TiInAg3Se4 in P-43m, No. 215 by DFT (PBEsol) => mean electronic relative permittivity 8.380, long-wavelength refractive index (mean over directions) 2.895, birefringence (extraordinary less ordinary index) 0.000
Bi2Pd4Sr in I4/mcm, No. 140, substitutional gold impurity at the palladium site (Au_Pd), with 6.25% gold by r2SCAN+SOC => density of states within about 0.4 eV of the Fermi level 0.490 states/eV per atom